First-principles data

DFT (PBEsol) predicts that Cs4CuBr3 [Cmmm, no. 65] has a θ_D from elastic constants of 108.4 K.
N12 gives Sr2CaSnTe2Se2 [P2/m] (+3.6% shear strain between [001] and [010]) an ε_∞ (isotropic average) of 7.721 and a directionally averaged long-wavelength refractive index of 2.779.
r2SCAN+rVV10 gives MnPdPt2O6 [Cmmm, no. 65] (remark: not the ground state) a density of electronic states g(E) within roughly 0.4 eV on either side of the Fermi level of 0.110 states/eV per atom, a spin polarization ratio near the Fermi energy of 11.66 %, a maximum site-projected spin moment of 4.374 Bohr magnetons and a mixing enthalpy with respect to Cmmm MnPt3O6 and Cmmm MnPd3O6 of -31.24 meV per atom.
PET-OMat-S (machine-learned potential) predicts that ordered Sr0.5Ca0.5Si2 [P-3m1, no. 164] has a cell volume per atom of 22.5 Å^3/atom.
SevenNet-l3i5+D3(BJ) (machine-learned potential) predicts that CsRbLiBi [P21/m] (remark: doubtful: it relaxed to a cell whose proportions differ from the given one's by over 8%) has a formation energy from the elements of -0.38 eV atom⁻¹.
MACE-MPA-0 (machine-learned potential) predicts that BaPd2P2 [I4/mmm, no. 139] has a cell volume per atom of 21.4 Å^3/atom.
CHGNet 0.3.0 (machine-learned potential) predicts that Na2GeN2 [I4/mmm, no. 139] (+1.5% biaxial (100) strain at constant perpendicular cell length) has a min. optical phonon freq. at Γ (imag. as negative) of -175.8 cm⁻¹.
PBEsol+D3 predicts that ordered Na0.75Li0.25HSe [P1, no. 1] has an orientationally averaged effective hole mass (harmonic average) of 1.046 m₀.
r2SCAN meta-GGA predicts that LaNiAl4Ge2 [R-3m, no. 166] has an a-axis length of 4.123 Å, a c-axis lattice parameter of 31.77 Å, a theoretical density of 4.801 g/cm^3, an avg. NN distance r_NN of 2.539 Å, a shortest Ge–X distance (X in the first shell) of 2.572 Å and a longest Ge–X distance (X = first-shell neighbor) of 3.068 Å.
HSE06 hybrid DFT gives Mg2SnPb3As4 [Pm, no. 6] a calculated band-gap energy of 0.00 eV.
DFT (PBEsol) predicts that Hf2IrPd [Fm-3m] (on the lattice of Hf2MnPd) has a density of electronic states g(E) within roughly 0.2 eV on either side of the Fermi level of 0.734 states/eV per atom and an avg. Fermi velocity v_F of 5.219 10⁵ m/s.
r2SCAN meta-GGA gives Sr2In2O2Te3 [C2/m, no. 12] (constrained to the Sr2Bi2O2Te3 lattice) (remark: without LO-TO splitting) a maximum zone-center phonon frequency (no LO-TO splitting) of 490 cm⁻¹.